[rev-vdW-DF2 with HSE06 band edges] monoclinic Ga2O3, As in an interstitial position (As_i), Δμ_i = 0 for all elements, relative to the elemental phases (remark: a lower state may be missing; an unsure finite-size correction; not checked against measurements): formation energy with Fermi level in mid gap = 2.92 eV, most stable charge with Fermi level in mid gap = 3 e
[rev-vdW-DF2 with HSE06 band edges] GeAsSe (Pnna), Sb dopant on a Se site (Sb_Se), Δμ_i = 0 for all elements, relative to the elemental phases (remark: not checked against measurements): formation energy with Fermi level in mid gap = 1.42 eV, most stable charge with Fermi level in mid gap = 0.00 e
[r2SCAN with HSE06 band edges] monoclinic ZrO2 (P21/c), interstitial As, with the pure elements as reservoirs (remark: a lower state may be missing; not checked against measurements): formation energy with Fermi level in mid gap = 3.73 eV, most stable charge with Fermi level in mid gap = 3 e
[rev-vdW-DF2 with HSE06 band edges] zinc-blende BP, Fe dopant on a B site (Fe_B), Δμ_i = 0 for all elements, relative to the elemental phases (remark: not checked against measurements): formation energy with Fermi level in mid gap = 2.81 eV, most stable charge with Fermi level in mid gap = 0.00 e